{"compound": "Ru3C", "space_group": "Cmcm", "system": "at 6 GPa", "method": "DFT-PBE", "DOS near EF (about ±0.2 eV) [states/eV per atom]": 0.931}